| crystal | system | method | remark | Arrhenius activation energy of the reaction from the adsorbed state (250 °C) [eV] | log10 of the rate constant of the reaction from the adsorbed state in s⁻¹ (250 °C) |
|---|---|---|---|---|---|
| amorphous SiO₂ with 4.1 OH per 100 Å² of surface | reaction O-H* + Hf(OiPr)4 → O-Hf(OiPr)3* + iPrOH (Hf(OiPr)4 = tetraisopropoxohafnium) at a full inhibitor layer of bis(dimethylamino)dimethylsilane (bound by SiMe2(NMe2)2 + H* → SiC4H12N* + C2H7N; 2.1 per nm²), less one molecule per cell,, 1.45 nm² cell, gas at 10 Pa | transition-state theory on optB88-vdW//r²SCAN+rVV10 | not checked against measurements; an unconfirmed saddle; crowded by its periodic images; one patch of a glass that a learned potential made; the reference layer relaxed to a lower form; the slab has a lower form; with estimated vibrations | 0.17 | 9.9 |